DFT results

With HSE06//r2SCAN+rVV10, we obtain for GaN(10-10) carrying 8.1 × 10¹⁴ HF cm⁻² on a termination of one NH2 per top Ga and one H per top N (surface area of 0.99 nm² per cell) a HOMO level of the slab's upper half relative to vacuum of -5.11 eV and a vacuum-referenced CBM projected on the upper half of the slab of -1.29 eV. Calculations on Si(111) whose top-layer Si atoms each carry one F (surface area of 1.15 nm² per cell) with HSE06//r2SCAN+rVV10 yield a HOMO level of the slab's upper half relative to vacuum of -7.07 eV and a vacuum-referenced CBM projected on the upper half of the slab of -5.47 eV. Calculations on initially bare tetragonal SrTiO3(001), SrO-ended, after replacing 0.8 O per nm² by 2 Cl each (1.21 nm² cell) with r2SCAN+rVV10 yield a HOMO level of the slab's upper half relative to vacuum of -5.65 eV and a vacuum-referenced CBM projected on the upper half of the slab of -3.15 eV.